First-principles data

Task: estimate the HSE06 ΔSCF on r2SCAN+rVV10 geometries result for a surface O atom (bonded to 3 Hf, and to S of the adsorbate; 1.0 Å below the adsorbate-free surface's top heavy atom) beside intact adsorbed SO2 on hydroxylated (-111) surface of monoclinic HfO$_2$ with 2.3 terminal and 2.3 bridging OH groups per nm² (0.76 nm⁻² coverage) (remark: its lab check passed, but had no case like this).
Answer: E$_B$(O 1s) (adsorbate-free surface E$_{vac}$ = 0, calibrated to one experimental line) 537.07 eV and XPS chemical shift of O 1s from the substrate component 1.87 eV

Task: estimate the ωB97M-V//r2SCAN+rVV10 result for B$_2$H$_6$ adsorbed on GaN(0001) with OH on 3/4 of the top Ga atoms and H$_2$O on the remaining 1/4 (coverage 0.95 per nm², reacted: split into B2OH6 (with OH from the surface, unbound) and H (on Ga), 1 B-H bond opened) (remark: not checked against measurements; the slab has an unscreened polarization field; the surface is metastable, as it has a lower form; other products may be lower).
Answer: reactive chemisorption energy, gas-phase reference (negative = exothermic) -0.79 eV

Task: estimate the HSE06 result for a complex of a silicon substitutional and hydrogen in an interstitial position (Si$_{\mathrm{C}}$–H$_{\mathrm{i}}$) in diamond (carbon) (net spin moment: 1 μB for charge 0, 0 μB for charge -1, metastable defect configuration for charge 0) (remark: the pair isn't bound at some charges; such energies were too low in their lab check).
Answer: photon energy of vertical emission on electron capture at charge 0, if radiative 1.60 eV, vertical electron photoionization energy of the defect in charge state -1 2.37 eV, vertical transition energy for radiative hole capture, initial charge state -1 2.93 eV and E$_{abs}$ for hole photoemission to the valence band from q = 0 (vertical) 3.69 eV

Q: What does r2SCAN+rVV10//rev-vdW-DF2 give for CH$_3$N(CH$_3$)CH$_2$CH$_2$NCH$_3$* → CH$_3$N(CH$_3$)CH$_2$CH$_2$NCH$_2$* + H* on the Al-terminated Ni$_2$Al$_3$(10-11) surface (remark: the same calculation in rev-vdW-DF2 missed its lab check; the barrier may be too low, as DFT didn't follow the whole path)?
A: The forward activation barrier from the adsorbed reactant is 1.16 eV.

Task: estimate the r2SCAN+rVV10 result for a Ti atom (in C7H11NTi; bonded to N and 5 C, and to 2 O of the surface) of the adsorbed product of the step O-H* + O-Ti(C5H5)(NMe2)2* → (O)2Ti(C5H5)(NMe2)* + HNMe2 (earlier: TiCp(NMe2)3 binds at O-H and loses NMe2 as HNMe2) on hydroxylated anatase TiO$_2$(001) slab with 4.7 terminally bound OH per nm² of surface (0.78 nm⁻² coverage) (remark: the real surface's full reconstruction is left out; the product may have lower forms).
Answer: bond distance R(Ti–N) 1.90 angstrom, shortest Ti–C bond 2.37 angstrom, largest bonded Ti–C distance 2.41 angstrom, adsorbate–surface Ti–O bond length 1.85 angstrom and height above the topmost non-hydrogen atom of the adsorbate-free surface 1.3 angstrom

Task: estimate the r2SCAN+rVV10 result for an antipolar o-ZrO$_2$ (001) film (Pbca, freestanding, 6 cation layers thick) (a × b × c = 10.1 × 5.3 × 5.1 Å for indexing, unterminated, 1 La_Zr and 1 H_i in a 53 Å² surface cell, dopants in the sub-surface cation layer) (remark: not checked against measurements; the k-mesh can miss a band edge).
Answer: depth of the valence band maximum below the vacuum level of the face near the dopants 7.05 eV, IP (far surface) 6.99 eV, E$_{EA}$ at the dopant-side face 3.17 eV, electron affinity χ on the far side of the film 3.11 eV and calculated E$_{gap}$ (counting any surface states) 3.88 eV

Task: estimate the optB88-vdW//rev-vdW-DF2 result for CH$_3$CH$_2$CHC(ads) → CH$_3$CHCHC(ads) + H(ads) on CoSi$_2$(110) with mixed Co/Si termination (remark: not checked against measurements).
Answer: surface reaction energy ΔE, each adsorbate in its own cell 0.43 eV

Q: What does RPBE//r2SCAN+rVV10 give for the reaction Zr-O-H* + Ti(OMe)4 → Zr-O-Ti(OMe)3* + MeOH (next cycle's ligand exchange; following O-H* + ZrCl4 → O-ZrCl3* + HCl and then O-ZrCl3* + H2O → O-ZrCl2(OH)* + HCl and then O-ZrCl2(OH)* + H2O → O-ZrCl(OH)2* + HCl and then O-ZrCl(OH)2* + H2O → O-Zr(OH)3* + HCl; the grafted Zr is bonded to one O and one OH of the surface) on α-cristobalite SiO$_2$(101) surface with 4.9 single silanol groups/nm² (simulation box cross-sectional area: 1.63 nm2) (remark: r2SCAN+rVV10 missed its lab check on barriers)?
A: The energy barrier relative to the adsorbed reactants is 0.66 eV, the E$_{TS}$ relative to the separated reactants is 0.21 eV, the reverse barrier from the adsorbed products is 0.66 eV and the overall energy barrier including desorption (largest rise from any state to a subsequent one) is 0.66 eV.

Q: What does r2SCAN on HSE06 geometries give for a complex of magnesium on the aluminum site and yttrium on the aluminum site (Mg$_{\mathrm{Al}}$–Y$_{\mathrm{Al}}$) in alpha-alumina (space group R-3c, rhombohedral) (charge +2, spin 3/2, about C1 symmetry, nucleus: O with 2 Al at 1.91 to 1.92 Å, 1 Mg at 2.00 Å, 1 Y at 2.12 Å and 1 O at 2.18 Å, 2.62 Å from the atom with the most spin)?
A: The ¹⁷O C$_Q$ is -4.46 MHz and the net spin within the atom's Voronoi cell is 0.301 electrons.

Task: estimate the PBE0-D3(BJ)//ωB97X-D3(BJ) result for the gas-phase protolysis Pt(CH3)CpI2 + HI → PtCpI3 + CH4 (remark: the same calculation in ωB97M-V missed its lab check on activation energies).
Answer: enthalpy of activation at 298 K (singlet pathway, from separated reactants) 121.9 kJ mol⁻¹

Task: estimate the LAK on r2SCAN geometries result for a Zn atom (bonded to 3 O; to 4 O without the defect; 2.70 Å from the defect) at interstitial H (charge -1; as a hydroxyl; nearest metals Zn at 2.5 Å, Ga at 2.7 Å, Zn at 2.7 Å, In at 2.9 Å and In at 2.9 Å) in amorphous indium gallium zinc oxide with an atomic ratio of In:Ga:Zn = 2:1:3 (remark: such values missed their lab check; a learned potential made the glass; it may ionize in a larger cell; metals trap two of the electrons, and in HSE06 such forms are almost never as stable as charge +1; includes a lasting rearrangement of the glass).
Answer: electric quadrupole interaction constant C_Q(⁶⁷Zn) -22.6 MHz

Task: estimate the one-shot HSE06 on r2SCAN+rVV10 orbitals and geometries result for a free-standing (112) film of 8 cation layers cut from tetragonal (P42/nmc) ZrO2 (indexed on a 3.6 × 3.6 × 5.2 Å cell, with 1 H2O taken up on each face per 37 Å² cell) (remark: the same calculation in r2SCAN+rVV10 missed its lab check; the bare film is only metastable; it may have no barrier to the lower form; only metastable).
Answer: total-energy change on adsorption per H$_2$O added to the pristine slab (negative if stabilizing) -2.177 eV

Task: estimate the r2SCAN on HSE06 geometries result for a complex of zirconium on the aluminum site and a nitrogen self-interstitial (Zr$_{\mathrm{Al}}$–N$_{\mathrm{i}}$) in wurtzite aluminum nitride (charge +1, spin 1/2, about C1 symmetry, nucleus: Zr with 6 N at 2.03 to 2.66 Å, part of the defect, 2.06 Å from the atom with the most spin) (remark: the isotropic part lacks core polarization; in a test radical the isotropic part was over 25% off the all-electron value).
Answer: ⁹¹Zr anisotropic hyperfine coupling constant b (A∥ = a + 2b) -2.60 MHz

Task: estimate the PBEsol result for polar orthorhombic ZrO$_2$ (space group 29) with cation-site Ba at 6.25% and compensating O vacancies on 3.12% of the O sublattice ((001) film with ε$_{xx}$ = ε$_{yy}$ = 0% in the film plane, one Zr$_{30}$Ba$_2$O$_{62}$ SQS supercell, homogeneous reversal via space group Pbcm, O atoms traversing the cation planes) (remark: not checked against measurements).
Answer: ferroelectric switching energy barrier 117.4 meV per formula unit, energy of the switched state relative to the initial state, with the dopant sites unchanged 0.1 meV per formula unit and c-axis spontaneous polarization, half the polarization change on switching 60.3 μC/cm2

Q: What does r²SCAN give for cleavage fracture on (10-11) planes in rhombohedral lithium niobate (space group R3c, rhombohedral) (corrugated cut in the LiNbO$_3$-type structure, halves interpenetrating by 0.60 Å, O the outermost species on both sides) (remark: this cut was chosen for its relaxed work, and a flat one may break fewer bonds)?
A: The energy per unit area to pull the two half-crystals rigidly apart by 0.15 Å is 0.104 J/m^2, the energy per unit area to pull the two half-crystals rigidly apart by 0.3 Å is 0.363 J/m^2, the energy per unit area to pull the two half-crystals rigidly apart by 0.45 Å is 0.714 J/m^2, the energy per unit area to pull the two half-crystals rigidly apart by 0.6 Å is 1.109 J/m^2, the energy per unit area to pull the two half-crystals rigidly apart by 0.66 Å is 1.272 J/m^2 and the energy per unit area to pull the two half-crystals rigidly apart by 0.8 Å is 1.650 J/m^2.

Task: estimate the HSE06 + one-dimensional multiphonon theory result for antimony on the yttrium site (Sb$_{\mathrm{Y}}$) in C-type yttrium oxide (6-fold O-coordinated Y site, mean distance 2.28 Å, total magnetic moment 0 μB for q = +2 and 1 μB for q = +1) (remark: one charge is never the lowest (negative U); from an extrapolated curve; near or past the s-wave limit, so it only shows fast capture; such values missed their lab check badly, and real capture can be far faster).
Answer: direct multiphonon electron capture cross-section at 300 K, charge state +2 1.6e-13 cm², direct multiphonon electron capture cross-section at 150 K, charge state +2 2.2e-13 cm², direct multiphonon electron capture cross-section at 450 K, charge state +2 1.8e-13 cm², C$_n$ (300 K, direct multiphonon capture, defect charge q = +2 before capture) 2.6e-06 cm³/s and activation energy of the electron capture cross-section near 300 K, charge state +2 0.00 eV

Task: estimate the HSE06 on r2SCAN geometries result for an O atom (bonded to 1 In, 1 Ga and 2 Zn; to 1 Ga and 2 Zn without the defect; 3.77 Å from the defect) at an O vacancy holding two H (charge +2; as one H on metal and a hydroxyl; the missing O was bonded to 1 In, 1 Ga and 1 Zn; nearest metals Ga at 1.7 Å, In at 2.3 Å, Zn at 2.4 Å, In at 3.3 Å and Zn at 3.4 Å) in amorphous indium gallium zinc oxide with an atomic ratio of In:Ga:Zn = 2:1:2 (remark: such values missed their lab check; a learned potential made the glass).
Answer: ¹⁷O quadrupolar coupling constant C_Q 1.63 MHz

Task: estimate the RPBE on rescaled r2SCAN geometries result for a substrate-free layer, 1.24 nm thick, parallel to the (111) plane of orthorhombic titanium disilicide (space group Fddd, orthorhombic) (a < b < c setting, 20 atomic layers, Si-terminated on both faces with the cut 0.28 Å above the next Si layer, ordered Cl adlayer of 4.4 atoms/nm² on the top face, 300 K, current along [10-1]) (remark: not checked against measurements).
Answer: ballistic conductance per unit width 5.98 G₀/nm, ballistic electrical conductance divided by cross-section area 0.370 ×10¹⁵ S/m², per-area ballistic conductance ratio (G/A)/(G/A)_bulk 0.642 and conductivity relative to bulk at the same constant relaxation time 0.313

Q: What does r²SCAN give for layered hexagonal Al$_{0.67}$Sc$_{0.33}$N (layers constrained to be planar) co-doped with 2.08% Si on the cation sublattice and 2.08% C on the anion sublattice (0 GPa, Al$_{31}$Sc$_{16}$SiCN$_{47}$ quasirandom supercell, single configuration) (remark: the same calculation in HSE06 missed its lab check)?
A: The calculated E$_{gap}$ (counting any defect levels) is 1.74 eV.

Q: What does r2SCAN ΔSCF give for S on As's site next to a vacancy of In in CuAu-I ordered InGaAs2 (space group P-4m2) (In and Ga in alternate (001) planes (the real alloy is mostly random), charge -2, atom: In with 1 S at 2.58 Å and 3 As at 2.63 to 2.64 Å, 2.6 Å from the defect) (remark: such values missed their lab check, which had only other elements; one k-point can split like atoms by about 0.3 eV)?
A: The change in indium 3d binding energy from its perfect-crystal value is -0.08 eV, the initial-state In 3d binding-energy shift with respect to the pristine crystal is -0.15 eV and the final-state relaxation contribution to the In 3d BE shift from the perfect-lattice value is 0.07 eV.

Q: What does r²SCAN give for an O atom (bonded to 2 Ga and 2 Zn; 2.81 Å from the defect) at interstitial H (charge -1; as a hydroxyl; nearest metals Zn at 2.3 Å, Ga at 2.4 Å, Zn at 2.9 Å, Ga at 2.9 Å and Ga at 3.1 Å) in amorphous gallium-zinc oxide (2:1 Ga:Zn) (remark: such values missed their lab check; a learned potential made the glass; metals trap two of the electrons; includes a lasting rearrangement of the glass)?
A: The ¹⁷O quadrupolar coupling constant C_Q is 2.27 MHz and the quadrupolar asymmetry parameter η$_Q$ is 0.47.

Task: estimate the HSE06 result for indium on the aluminum site (In$_{\mathrm{Al}}$) in cubic gallium aluminum phosphide Ga$_3$AlP$_4$ (space group P-43m, cubic) (ordered alloy).
Answer: single stable charge state of the dopant 0.00 e

Task: estimate the rev-vdW-DF2 result for Al(C2H5)Br adsorbed on Al-terminated D023-ZrAl3(110).
Answer: internal C-C bond length of the adsorbate 1.54 angstrom

Task: estimate the rev-vdW-DF2 result for RuAl(110), Al/Ru-terminated: cyclo[CH$_2$CH$_2$CH$_2$CH$_2$CH$_2$CH]* → cyclo[CH$_2$CH$_2$CH$_2$CH$_2$CHCH]* + H*.
Answer: length of the breaking C-H bond in the transition state 1.51 angstrom, absolute value of the transition-state imaginary frequency, frozen slab 737 cm-1, net charge on the adsorbate at the saddle point (Bader partitioning) -0.34 e and ΔZPE‡ (forward) -0.09 eV

Q: What does r2SCAN+rVV10 give for the BF$_3$ + bare wurtzite ZnO(10-10) system (undissociated, 0.75 molecules/nm²) (remark: not checked against measurements)?
A: The adsorbate binding energy E$_b$ (more negative = stronger binding) is -1.90 eV.

Q: What does PBEsol (partly with r2SCAN force constants) + T-matrix and Boltzmann transport give for platinum in an interstitial position (Pt$_{\mathrm{i}}$) in zinc-blende GeSi (ordered structure, neutral charge state, defect concentration 1×10²⁰ cm⁻³) (remark: the same calculation in r2SCAN missed its lab check; from a small supercell, whose images affect the defect strongly; the real, disordered material conducts heat much less well; rough, as an atom is too loosely held to be harmonic)?
A: The mean defect scattering rate of 0.5 THz phonons is 0.14 ns⁻¹, the mean defect scattering rate of 1 THz phonons is 5.0 ns⁻¹, the mean defect scattering rate of 1.5 THz phonons is 77 ns⁻¹, the mean defect scattering rate of 2 THz phonons is 140 ns⁻¹, the mean defect scattering rate of 3 THz phonons is 99 ns⁻¹ and the mean defect scattering rate of 4 THz phonons is 110 ns⁻¹.

Task: estimate the r²SCAN result for N trapped at a vacancy of Ti in Ti5Si3 (space group P63/mcm) (the lowest of the inequivalent Ti sites, N next to 5 Ti) (remark: rough, from a coarse k-mesh).
Answer: defect relaxation volume -1.5 Å3

Q: What does HSE06-D3(BJ)//r2SCAN+rVV10 with a CCSD(T) cluster correction give for the etch step (*Si)SiF3 + Cl(g) → *Si• + SiClF3(g) (Cl• breaking the last Si-Si back bond; once the site has reacted with 2 F2) on Si(110):F with one F per top Si (periodic surface cell, 1.25 nm² in area) (remark: this method missed its lab check on barriers; a barrierless path may exist; semilocal DFT tends to lower or remove radicals' barriers)?
A: The activation barrier relative to the adsorbed state is 0.55 eV.

Q: What does optB88-vdW//rev-vdW-DF2 give for SiHI$_2$ on Si-terminated tetragonal MoSi$_2$(112) with 6.5 preadsorbed Br atoms per nm² (slab area 1.24 × 10⁻¹⁴ cm² per cell) (remark: the same calculation in rev-vdW-DF2 missed its lab check on clean surfaces; the surface itself rearranges; the layer rearranges into a higher form than its reference, and a lower one may exist; an adsorbed state may be short-lived; the layer has a lower arrangement that the search missed)?
A: The ΔE$_{ads}$ relative to the clean surface (positive = weaker adsorption) is 1.09 eV.

Q: What does LC-ωPBE-D3(BJ)/SMD//B3LYP-D4 with no outer waters give for [TaO(OH)$_3$(H$_2$O)$_2$](aq) + C$_6$H$_9$NO$_6$ ⇌ [Ta(C$_6$H$_6$NO$_6$)(OH)$_2$(H$_2$O)](aq) + 3 H$_2$O (ligand, in any protonation state: nitrilotriacetate) (remark: not checked against measurements, and ωB97M-V/SMD's mean absolute error on binding constants is 9.3 log units)?
A: The log10 equilibrium constant (25 °C) is 18.4.

Q: What does PBE0-D3(BJ)//ωB97X-D3(BJ) give for the gas-phase ligand exchange VCl4 + AlI3 → VCl3I + AlClI2 (remark: not checked against measurements)?
A: The reaction enthalpy ΔH$_r$ (298 K) is -6.7 kJ mol⁻¹.

Task: estimate the LAK on r2SCAN geometries result for an O atom (bonded to 2 Ga and 1 Zn; 2.95 Å from the defect) at an O vacancy holding one H (charge +1; as H on metal; the missing O was bonded to 2 Ga and 1 Zn; nearest metals Ga at 1.7 Å, Zn at 2.0 Å, Ga at 2.9 Å, Zn at 3.1 Å and Ga at 3.4 Å) in amorphous gallium-zinc oxide (1:5 Ga:Zn) (remark: such values missed their lab check; a learned potential made the glass).
Answer: ¹⁷O quadrupolar coupling constant C_Q 4.66 MHz